Simulation summary

a freestanding (001)-oriented antipolar Pbca HfO<sub>2</sub> thin film with a thickness of 6 cation layers (indexed on a 10.0 × 5.2 × 5.0 Å cell, clean surfaces, 1 Ti substituting for Hf per 52 Å² cell, dopants in the surface cation layer) was studied in LDA on r2SCAN+rVV10 geometries (remark: the same calculation in r2SCAN+rVV10 missed its lab check), where its E<sub>seg</sub> (vs. middle of the film, negative = favorable) equals -1.075 eV per Ti.